r2SCAN+rVV10 predicts that Ba2MgS3(101) surface (Pnma) has a surface energy of 0.7 J/m2.
r2SCAN+U predicts that CuMg6Ni11O18(010) surface (P-1) has a surface energy of 1.4 J/m2.
DFT-r2SCAN gives LuHfTaN4(001) surface (Cmc2_1) a surface energy of 1.7 J/m2.
r2SCAN+rVV10 gives Sr4LaBiTe4(100) surface (I4/m) a surface energy of 0.6 J/m2.